crystal & functional & remark & result \\
\hline
cubic Cr(100) on top of cubic LiBr(100) & r²SCAN+rVV10 & this method failed a lab check: work of separation & work of separation 0.472 J/m² \\
R-3m Sb2Te3(0001) on P-3m1 HfS2(0001) & r²SCAN+rVV10 & - & work of separation 0.257 J/m²; shortest distance across 3.58 Å; interface dipole -0.571 eV \\
hexagonal Ta$_{4}$AlC$_{3}$(0001) on top of monoclinic La$_{2}$Si$_{2}$O$_{7}$(011) & r²SCAN+rVV10 & this method failed a lab check: work of separation & work of separation 0.896 J/m² \\
orthorhombic Si$_{2}$CN$_{4}$(100) on top of orthorhombic ScAlN$_{2}$(010) [wurtzite (10-10)], coincidence cell 2 & r²SCAN+rVV10 & - & work of separation 2.25 J/m²; shortest distance across 1.76 Å; interface dipole 2.64 eV \\
orthorhombic Cu$_{2}$GeTe$_{3}$(010) on top of monoclinic InTaO$_{4}$(110) & r²SCAN+rVV10 & this method failed a lab check: work of separation & work of separation 0.457 J/m² \\
monoclinic Ir$_{4}$Si$_{5}$(001) on top of tetragonal Cu$_{2}$CdSiTe$_{4}$(001) & r²SCAN+rVV10 & this method failed a lab check: work of separation & work of separation 1.13 J/m² \\
Fm-3m Cu(100) on Fm-3m LaN(100) & r²SCAN+rVV10 & this method failed a lab check: work of separation & work of separation 1.59 J/m² \\
Fd-3m YRh2(100) on I4/mcm Fe2B(001) & r²SCAN+rVV10 & - & work of separation 4.35 J/m²; shortest distance across 2.08 Å; contact potential -1.10 eV \\
tetragonal ZrH$_{2}$(112) on top of hexagonal TaSi$_{2}$(10-10) & r²SCAN+rVV10 & - & work of separation 3.58 J/m²; shortest distance across 1.93 Å; contact potential -0.820 eV \\
orthorhombic Cu$_{3}$Sn(100) on top of orthorhombic FeP$_{2}$(010) & r²SCAN+rVV10 & this method failed a lab check: work of separation & work of separation 2.27 J/m² \\
cubic Co$_{2}$MnSi(111) on top of rhombohedral GaGeTe(0001) & r²SCAN+rVV10 & this method failed a lab check: work of separation & work of separation 1.32 J/m² \\
monoclinic La$_{2}$SiO$_{5}$(100) on top of cubic CaO(100) & r²SCAN+rVV10 & - & work of separation 0.777 J/m²; shortest distance across 2.35 Å; interface dipole 0.182 eV \\
cubic Au(111) on top of rhombohedral KLaO$_{2}$(0001) & r²SCAN+rVV10 & this method failed a lab check: work of separation & work of separation 0.514 J/m² \\
cubic BaF$_{2}$(111) on top of orthorhombic PdP$_{2}$O$_{6}$(210) & r²SCAN+rVV10 & - & work of separation 1.13 J/m²; shortest distance across 1.98 Å; interface dipole -1.86 eV \\
cubic Al(111) on top of orthorhombic PbO(100) & r²SCAN+rVV10 & this method failed a lab check: work of separation & work of separation 0.429 J/m² \\
Pnma Ca2Sn(001) on Pnma Sr2Si(001), fit 2 & r²SCAN+rVV10 & - & work of separation 1.44 J/m²; shortest distance across 3.03 Å; interface dipole 0.605 eV \\
cubic CaS(100) on top of tetragonal Si$_{3}$Ge(110) [diamond structure (100)] & r²SCAN+rVV10 & - & work of separation 0.761 J/m²; shortest distance across 2.33 Å; interface dipole -2.21 eV \\
cubic Ge(100) on top of cubic BaSnO$_{3}$(100) & r²SCAN+rVV10 & - & work of separation 1.86 J/m²; shortest distance across 1.95 Å; interface dipole 0.513 eV \\
I4/mmm In(001) on Pm-3n Nb3Ge(100) & r²SCAN+rVV10 & - & work of separation 2.52 J/m²; shortest distance across 2.77 Å; contact potential 0.265 eV \\
cubic FeNi$_{3}$(100) on top of orthorhombic Ag$_{2}$BaSnS$_{4}$(001) & r²SCAN+rVV10 & this method failed a lab check: work of separation & work of separation 2.37 J/m² \\
Im-3m V(100) on P4/mmm CoPt(001) & r²SCAN+rVV10 & - & work of separation 4.71 J/m²; shortest distance across 2.46 Å; contact potential -1.40 eV \\
cubic Cu$_{2}$O(110) on top of cubic NbRuSb(110) & r²SCAN+rVV10 & - & work of separation 2.38 J/m²; shortest distance across 2.05 Å; interface dipole -0.586 eV \\
orthorhombic KAs(001) on top of rhombohedral RbLaSe$_{2}$(10-14) & r²SCAN+rVV10 & - & work of separation 0.401 J/m²; shortest distance across 3.08 Å; interface dipole -1.13 eV \\
bilayer In$_{2}$Se$_{5}$ & r²SCAN+rVV10 & this method failed a lab check: work of separation & work of separation 0.323 J/m² \\